A P dopant on a Si site complexed with a N dopant on an O site (PSi–NO) in hafnon (HfSiO4) was studied in HSE06 (remark: N_O–P_Si(+6) may not be converged; the host may rearrange around N_O–P_Si(+6); N_O(+5) may not be converged; the host may rearrange around N_O(+5)), where its binding energy (positive if they attract) (Fermi level at the valence band's top) equals -1.40 eV.

double perovskite Sr2YRuO6 was studied in r²SCAN, where its formation energy equals -2.73 eV/atom.

Within HSE06 on a learned potential's paths, migration of the O vacancy in tetragonal Zn2TiO4 in P4_322 (ion charge: -2, path: the easiest) is found to have a migration barrier of 0.89 eV.

A Mo dopant on a vanadium site (Mo_V) in t-LaVO4 was studied in r2SCAN with HSE06 band edges (remark: further charges may be stable), where its transition level above valence band (+1/0) equals 3.61 eV and its transition level below conduction band (+1/0) equals 0.98 eV.

Within r²SCAN, the (101) surface of HfRh4Zn3 in P4/mmm (ending in 2 Zn over 2 Rh) is found to have a work function of 4.45 eV.

Within HSE06, Cl on O's site in Ge(SeO3)2 in Pa-3 is found to have a transition level above valence band (+1/0) of 2.88 eV, a transition level below conduction band (+1/0) of 2.21 eV, a transition level above valence band (0/-1) of 4.09 eV and a transition level below conduction band (0/-1) of 1.01 eV.

A (10-11)-oriented surface of rhombohedral SrRuO3 in R-3c (terminated by half a layer of SrO over O) was studied in r²SCAN, where its tensile surface stress averaged over directions equals 0.3 N/m.

An In dopant on a Ga site complexed with a Fe dopant on a Ga site (InGa–FeGa) in beta-Ga2O3 was studied in HSE06, where its binding energy (positive if they attract) (Fe_Ga(+1) + In_Ga(0) → Fe_Ga–In_Ga(+1)) equals 0.04 eV, its binding energy (positive if they attract) (Fe_Ga(0) + In_Ga(0) → Fe_Ga–In_Ga(0)) equals 0.00 eV and its binding energy (positive if they attract) (Fe_Ga(-1) + In_Ga(0) → Fe_Ga–In_Ga(-1)) equals 0.02 eV.

Within HSE06, a F dopant on an O site complexed with a F dopant on an O site (FO–FO) in monoclinic InGaZnO4 in P2/m (ordered arrangement of the alloy atoms) is found to have a net spin moment (charge +2) of 0 μB.

A vacancy on the N sublattice (VN) in monoclinic Li3BN2 in P2_1/c (4e Wyckoff site, (x, y, z) = (0.49, 0.2, 0.13)) was studied in r2SCAN with HSE06 band edges (remark: further charges may be stable), where its emission width at 300 K (hole capture at charge 0) equals 0.69 eV.

A (100)-oriented surface of tetragonal Sc4SiSe3 in I4/mmm (terminated by Sc4SiSe3 over Sc4SiSe3) was studied in r²SCAN, where its surface energy equals 0.62 J/m2.

A (010)-oriented surface of orthorhombic In3AsSe2S in Pmn2_1 (terminated by In over Se, from the bulk band edges) was studied in r2SCAN+rVV10, where its electron affinity equals 5.47 eV.

A Dy dopant on a Cu site in ilmenite-type VCuO₃ in R3̄, no. 148 (under the most favorable growth conditions for the defect) was studied in r2SCAN with HSE06 band edges (remark: further charges may be stable), where its formation energy with Fermi level in mid gap equals 1.70 eV.

A native C interstitial complexed with a B dopant on a C site (C_i–B_C) in 4H-SiC was studied in r²SCAN, where its binding energy (positive if they attract) (B_C(-1) + C_i(0) → B_C–C_i(-1)) equals 0.73 eV.

An O dopant on an As site (OAs) in monoclinic SrGa2As2 in P2/m (2n site at (0.26, 0.5, 0.53), growth conditions most favorable to the defect) was studied in r2SCAN with HSE06 band edges (remark: further charges may be stable), where its formation energy with Fermi level in mid gap equals 2.12 eV.

A (103)-oriented surface of orthorhombic InAsS3 in Pnma (terminated by S over As, S, 2 S, InS2 and As, from the bulk band edges) was studied in HSE06, where its electron affinity equals 4.63 eV.

A (010)-oriented surface of monoclinic Sr2NbN3 in C2/c (terminated by 2 Sr over 2 N, from the bulk band edges) was studied in r²SCAN, where its electron affinity equals -0.18 eV.

Zr2GeAsTe2 in P-4m2 was studied in r2SCAN+rVV10, where its nearest neighbours (Ge–As) equals 2.67 Å, its nearest neighbours (Zr–Ge) equals 2.82 Å and its nearest neighbours (Zr–Te) equals 2.99 Å.

Within RPA+ on HSE06's orbitals, diffusion of interstitial B in ordered zinc-blende InGaAs2 (1+ charge state) (remark: The program warned of gap_may_close) is found to have a migration barrier (within the (0 0 1) plane) of 1.00 eV.

Within r²SCAN, diffusion of O-site F via O vacancies in bixbyite Y2O3 (1+ charge state) is found to have a migration barrier (in all three dimensions) of 2.02 eV and a top of the highest hop in which the guest moves of 1.58 eV.

Within r²SCAN, a (110)-oriented surface of ordered inverse spinel MgGa2O4 in P4_122 (terminated by half a layer of Ga over MgGaO4) is found to have an empty surface states below conduction bottom of 0.14 eV and a tensile surface stress averaged over directions of 2.7 N/m.

Within r2SCAN with HSE06 band edges, a N dopant on an O site (NO) in orthorhombic Li4GeO4 in Cmcm (at (0, 0.2, 0.51), Wyckoff 8f) is found to have a transition level above valence band (+1/0) of 1.42 eV, a transition level below conduction band (+1/0) of 4.77 eV, a transition level above valence band (0/-1) of 3.19 eV and a transition level below conduction band (0/-1) of 3.00 eV.

Within r2SCAN+rVV10 with HSE06 band edges, C on As's site in Sr4As2O in I4/mmm (in the growth that favours it most) is found to have a formation energy with Fermi level at valence band top (charge +1) of 2.15 eV, a formation energy with Fermi level at valence band top (charge 0) of 2.58 eV and a formation energy with Fermi level at valence band top (charge -1) of 3.69 eV.

Within r²SCAN, a (001)-oriented surface of orthorhombic LuNiSn4 in Cmmm (terminated by Ni2Sn5 over Lu2Sn3) is found to have a work function of 4.52 eV.